First-principles data

1. monoclinic Ba-Mg-Ag compound Ba2MgAg2 (#12): DFT-r2SCAN ε″ (interband, 3 eV) 4.4, ε″ (interband, 5 eV) 3.0
2. tetragonal ZrVCu2Ge4 (zirconium vanadium copper germanide) (#99): DFT-r2SCAN V atomic magnetic moment μ(V) 0.14 Bohr magnetons
3. monoclinic MnSb2S4 (C2/m): r²SCAN+rVV10 mean energy of the filled sulfur 3p states measured from the valence band edge -3.42 eV
4. monoclinic AgAuF5 (silver gold fluoride) (#15): r²SCAN+rVV10 shifted to the HSE06 gap refractive index at 589 nm in a direction 5° from the a axis 1.82, refractive index for 589 nm light polarised parallel to the b-axis 2.09, refractive index (589 nm, nearly ⊥ ab plane) 3.15
5. monoclinic K2Ag2PbF6 (potassium silver lead fluoride) (#12): DFT-r2SCAN formation energy per atom -2.12 eV atom⁻¹
6. rhombohedral HgSn2As2 (mercury tin arsenide) (#166): r²SCAN+rVV10 electric field gradient (EFG) Vzz at tin nuclei 2.10 ×10²¹ V/m², (Vxx − Vyy)/Vzz at the Sn site 0.00, electric field gradient (EFG) Vzz at arsenic nuclei 5.92 ×10²¹ V/m², (Vxx − Vyy)/Vzz at the As site 0.00, magnitude of CQ(As) 44.5 MHz, highest pure quadrupole resonance frequency of arsenic 22.3 MHz
7. monoclinic La2CuPtO6 (lanthanum copper platinum oxide) (#11): DFT-HSE06 theoretical minimum direct energy gap 2.37 eV, theoretical band gap with SOC 2.22 eV
8. orthorhombic Cr-Pd-Cu compound CrPd5Cu2 (#55): DFT-r2SCAN Drude plasma energy ħΩ_p 4.34 eV, RMS Fermi velocity 4.52 ×10⁵ m/s, ρλ 13.9 ×10⁻¹⁶ Ω m², minimum plasma frequency 3.80 eV, maximum Drude plasma frequency 4.96 eV, ρλ product along the best axis 11.6 ×10⁻¹⁶ Ω m²
9. tetragonal Sr2Ca2Sb2S (#139): r²SCAN+rVV10 energy separation between the two highest valence bands 0.08 eV
10. trigonal NaSrCeF6 (sodium strontium cerium fluoride) (#143): r²SCAN+U magnitude of CQ(Sr) 6.95 MHz, highest pure quadrupole resonance frequency of strontium 1.16 MHz
11. orthorhombic KNaSnF6 (potassium sodium tin fluoride) (#33): DFT-r2SCAN formation energy relative to the convex hull 0.0 meV/atom, atomization energy per atom 4.13 eV atom⁻¹, mass per unit volume 3.43 g/cc, SOC-corrected formation energy -2.965 eV atom⁻¹
12. monoclinic Sr-Mg-Sn compound SrMg3Sn2 (#12): DFT-r2SCAN ε′(633 nm) 11, imaginary part of the dielectric function at 633 nm 27
13. tetragonal Hf2ZnSb3 (hafnium zinc antimonide) (#115): DFT-r2SCAN λ at the reflectance dip 550 nm, reflectivity at the dip wavelength 40 %
14. orthorhombic Zr-Mn-Fe compound Zr2Mn3Fe (#40): DFT-r2SCAN Fermi-level density of states 0.88 per eV per atom
15. 2H-BaNiO3 (P63/mmc): r²SCAN+U shifted to the HSE06 gap ordinary index no at 589 nm (E ⊥ c) 2.41, c-axis refractive index at 589 nm 2.72
16. C16H14FeN6S4 (P-1): r²SCAN+rVV10 incompressibility 18 GPa
17. trigonal Mg2CoCl6 (magnesium cobalt chloride) (#162): r²SCAN+U+rVV10 m*_DOS (electrons) 10 m₀, Nc at 300 K 8.4e+20 per cm³, CB1–CB2 separation within the CBM spin channel 0.70 eV, mh* 14 m₀, hole density-of-states effective mass 21 m₀, 300 K effective density of valence-band states NV 2.4e+21 per cm³
18. tetragonal Hf-Ga compound HfGa (#141): DFT-r2SCAN ε″ (interband, 3 eV) 12, ε″ (interband, 5 eV) 11
19. tetragonal MnRhSnO6 (manganese rhodium tin oxide) (#102): r²SCAN+U width of the fully spin-polarized energy window below the VBM 0.30 eV, energy of the other spin channel's band edge above the conduction band minimum 1.00 eV
20. monoclinic BiIn2GaSe6 (bismuth indium gallium selenide) (#15): r²SCAN+rVV10 shifted to the HSE06 gap theoretical absorption edge offset above Eg 0.33 eV, threshold energy for direct absorption of 10 per micrometer 2.50 eV, direct absorption coefficient at 589 nm 0.22 per μm, maximum theoretical PV efficiency for a 0.5-micrometer-thick absorber (direct absorption only) 16.1 %
21. orthorhombic Ti2WGe6 (titanium tungsten germanide) (#21): DFT-r2SCAN Drude plasma energy ħΩ_p 3.53 eV, RMS Fermi velocity 5.31 ×10⁵ m/s, ρλ 22.7 ×10⁻¹⁶ Ω m², minimum plasma frequency 3.29 eV, maximum Drude plasma frequency 3.81 eV, ρλ product along the best axis 22.2 ×10⁻¹⁶ Ω m²
22. hexagonal Y-Rh-Ir-Zn compound Y3RhIr2Zn3 (#189): DFT-r2SCAN Y 4d orbital occupancy per atom 2.2, DOS-weighted average of E − EF over occupied Y 4d states -2.83 eV, Rh 4d orbital occupancy per atom 8.8, DOS-weighted average of E − EF over occupied Rh 4d states -2.30 eV, Ir 5d orbital occupancy per atom 8.3, DOS-weighted average of E − EF over occupied Ir 5d states -2.51 eV
23. orthorhombic Mo2Ir2PtB5 (molybdenum iridium platinum boride) (#44): DFT-r2SCAN Mo 4d PDOS at EF (states/eV/Mo atom) 0.79, Ir 5d PDOS at EF (states/eV/Ir atom) 0.62, Pt 5d PDOS at EF (states/eV/Pt atom) 0.56, B 2p PDOS at EF (states/eV/B atom) 0.093
24. SrLaIn4 (F-43m): DFT-r2SCAN Drude plasma energy ħΩ_p 3.76 eV, RMS Fermi velocity 5.18 ×10⁵ m/s, ρλ 20.4 ×10⁻¹⁶ Ω m²
25. BaCaMg2In2 (P-3m1): DFT-r2SCAN reflectance (λ = 450 nm) 51 %, reflectance (λ = 550 nm) 47 %, reflectance (λ = 633 nm) 54 %, reflectance (λ = 650 nm) 54 %
26. monoclinic K3MnNp2Te6 (potassium manganese neptunium telluride) (#12): r²SCAN+rVV10 dNN(Mn–Te) 2.99 Å, dNN(Np–Te) 3.11 Å, dNN(K–Te) 3.46 Å
27. SrAg6Sb2 (P4/mmm): DFT-r2SCAN elastic stiffness constant C11 95.1 GPa, elastic stiffness constant C12 18.4 GPa, elastic stiffness constant C13 59.9 GPa, elastic stiffness constant C33 85.2 GPa, elastic stiffness constant C44 12.3 GPa, elastic stiffness constant C66 6.9 GPa
28. cubic Mg3Cr2Si3O12 (#230): DFT-HSE06 maximum absolute local magnetic moment on Cr (atomic-sphere integration) 2.45 Bohr magnetons
29. monoclinic C7H13N3O5 (#4): r²SCAN+rVV10 formation energy relative to the convex hull 317 meV/atom, atomization energy per atom 4.38 eV atom⁻¹, mass per unit volume 1.58 g/cc
30. monoclinic TlCuMnCl6 (thallium copper manganese chloride) (#5): r²SCAN+U+rVV10 average QTAIM atomic volume of Tl 31.5 Å3, average QTAIM atomic volume of Cu 10.8 Å3, average QTAIM atomic volume of Mn 9.7 Å3, average QTAIM atomic volume of Cl 29.6 Å3
31. tetragonal LaRh2PtB (lanthanum rhodium platinum boride) (#123): DFT-r2SCAN average Bader charge of La 1.57 e, average Bader charge of Rh -0.40 e, average Bader charge of Pt -0.75 e, average Bader charge of B -0.01 e
32. tetragonal V-Rh-Pd compound V2RhPd (#123): DFT-r2SCAN maximum spin moment within an atomic sphere 0.90 Bohr magnetons, mean spin splitting ⟨ΔEs⟩ of the filled bands (topmost 1 eV) 0.077 eV, mean spin-splitting energy over the first 1 eV of the unoccupied bands 0.077 eV, maximum current spin polarization 9 %, min E(other magnetic orders) − min E(altermagnetic orders) 2.2 meV per magnetic atom